## SiN(C(CH3)(NCH(CH3)2))(CH(CH3)2) adsorbed on Si-terminated CoSi2(111)
rev-vdW-DF2 results
nearest-neighbour N_ads–Si_surf distance: 1.90 Å
nearest-neighbour Si_ads–Co_surf distance: 2.39 Å
shortest silicon-silicon bond from adsorbate to surface: 2.42 Å
maximum C–C bond distance in the adsorbate: 1.53 Å
longest carbon-nitrogen bond length in the adsorbate: 1.50 Å
intra-adsorbate N–Si bond length: 1.80 Å

## amorphous InGaZnO₄ quenched at 3 K/ps, O atom (bonded to 1 In, 1 Ga and 2 Zn; 2.72 Å from the defect) at interstitial H (charge -1; as H on metal; nearest metals In at 1.9 Å, In at 2.0 Å, Ga at 2.7 Å, Ga at 2.8 Å and Zn at 3.0 Å)
r2SCAN results
remark: not checked against measurements; a learned potential made the glass; usually not the lowest form at this charge; without the cell's charged background, about 0.2 eV higher per unit of positive charge; with the core hole its sign may differ
initial-state O 1s core-level binding energy shift relative to the O average in the defect-free film: -0.21 eV
initial-state oxygen 1s core-electron binding energy minus that of the same atom without the defect: -0.09 eV

## gas-phase DEA reaction TiH₂F₂ + e⁻ → TiHF₂ + H⁻
CCSD(T)//ωB97X-D3(BJ) results
remark: not checked against measurements
thermodynamic energy threshold E_thr at 0 K: 1.72 eV

## P at the Σ5 [001] symmetric tilt grain boundary with (210) boundary plane in fcc Cu, with 1.17 solute atoms per square nanometre
PBEsol results
remark: the same calculation in r2SCAN missed its lab check
strongest-binding-site segregation energy, relative to the most stable site in bulk Cu (negative if bound): -0.86 eV

## amorphous In-Ga-Zn oxide (In:Ga:Zn = 3:2:1), O atom (neighbours Ga at 1.86 Å (which has 4 O), In at 2.12 Å (4 O), In at 2.44 Å (6 O), In at 2.49 Å (6 O); 2.95 Å from the defect) at an O vacancy (charge +1; the missing O was bonded to 3 In and 1 Ga; nearest metals Ga at 1.5 Å, In at 1.9 Å, In at 2.3 Å, In at 2.9 Å and Ga at 3.7 Å)
r2SCAN results
remark: a learned potential made the glass; this form is never the stable one in HSE06
spin-up minus spin-down s-electron count in the atomic PAW sphere: 0.004 electrons
p spin population ρ_p inside the atom's PAW sphere: 0.081 electrons

## SiO₂ (amorphous, dried, strained and exposed Si, free OH: 1.4/nm²), Mg atom (in C5H5Mg; bonded to 5 C, and to O of the surface) of reacted MgCp2 (split into C5H5Mg (on O) and C5H5 (on Si)), adsorbed at an areal density of 0.69/nm²
HSE06 ΔSCF on r2SCAN+rVV10 geometries results
remark: its lab check passed, but had no case like this; one small patch, and a learned potential made the glass; the surface is metastable, as it has a lower form; its calibration, in a metal, may not carry over; other products may be lower
Mg 2p3/2 binding energy (referenced to the vacuum level of the adsorbate-free surface, calibrated to one measured line): 57.18 eV

## pristine W(110), reaction Ru(tmm)(CO)3 → C7H5O3Ru* + H* (by C-H scission; Ru(tmm)(CO)3 = tricarbonyl(trimethylenemethane)ruthenium) at a full inhibitor layer of ethanol (bound by EtOH → C2H5O* + ½ H2; 6.7 per nm²), supercell area 1.48 nm², p_gas = 10 Pa
transition-state theory on optB88-vdW//r2SCAN+rVV10 results
remark: not checked against measurements; from a constrained structure, not a true saddle; the inhibitors move aside, over an unknown barrier; the top may be a constrained point on the way into the layer; with estimated vibrations
Arrhenius activation energy E_a with the adsorbed state as initial state, T = 250 °C: 3.71 eV
log k (base 10, k in s⁻¹) for the surface reaction from the adsorbed state at 250 °C: -25.9
decadic logarithm of the reverse reaction rate constant, k in s⁻¹, at 250 °C: -5.1
log10 of the reactive sticking probability at 250 °C: -39.5

## bare amorphous HfO2, reaction HfCl4 → HfCl3* + Cl* (dissociative adsorption), 1.19 nm² cell
RPBE//r2SCAN+rVV10 results
remark: r2SCAN+rVV10 missed its lab check on barriers; a lower path may exist; one patch of a glass that a learned potential made
reaction barrier with respect to the adsorbed initial state: 0.68 eV
saddle-point energy relative to the reactant asymptote: -0.16 eV
energy barrier in the reverse direction: 0.31 eV